PBEsol on HSE06 geometries gives the $\mathrm{F_{C}}$–$\mathrm{Ge_{Si}}$ pair in 4H-carborundum (4H polytype, charge 0, spin 1/2, on the hexagonal site of Si and the quasi-cubic site of C, about C1 symmetry, nucleus: Si with 4 C at 1.86 to 1.89 Å, 3.33 Å from the atom with the most spin) (remark: the isotropic part lacks core polarization) an isotropic ²⁹Si hyperfine coupling a of -38.6 MHz and an axial ²⁹Si hyperfine coupling b (A∥ = a + 2b) of -3.23 MHz.
DFT-LDA predicts that tetragonal HfO$_2$:Sr,Mo (P42/nmc, 6.25% Sr and 6.25% Mo relative to all cations) (stress-free, Hf$_{28}$Sr$_2$Mo$_2$O$_{64}$ SQS supercell, one configuration) (remark: the same calculation in r2SCAN+rVV10 missed its lab check; the tetragonal cell is distorted, and is tetragonal only on average) has an energy relative to the polar Pca21 phase of -4.4 meV per formula unit.
ωB97M-V//r²SCAN+rVV10 predicts that the etch step (*O)SiF3 + HF(g) + HF(g) → *OH + HF(g) + SiF4(g) (HF breaking the last Si-O back bond, with a second HF as the proton's relay; once the site has reacted with 1 HF) on α-quartz SiO2(0001) with 9.7 geminal silanols per nm² (1.44 nm² cell) (remark: not checked against measurements; other bonds change too) has a reaction energy (from the separated reactants to the separated products) of -0.17 eV, a reaction energy (from the separated reactants to the adsorbed products, before desorption) of -0.43 eV and a desorption energy of both gaseous products of 0.25 eV.
PBEsol (partly with r²SCAN force constants) + T-matrix and Boltzmann transport predicts that the $\mathrm{Fe_{i}}$ defect in wurtzite gallium mononitride (P6$_3$mc) (1 × 10^20 defects per cm^3, each with charge +2 and 4 unpaired electrons, no scattering by free carriers, mean over crystal directions) (remark: the same calculation in r2SCAN missed its lab check on dopants that give free carriers; the defect's scattering is probably a little low; leaves out scattering by the defect's spin or reorientation) has a lattice thermal conductivity at 300 K (free paths limited by boundaries to 20 nm) of 13.5 W/(m K), a lattice thermal conductivity at 300 K (free paths limited by boundaries to 100 nm) of 25.9 W/(m K) and a lattice thermal conductivity at 300 K (free paths limited by boundaries to 1000 nm) of 46.4 W/(m K).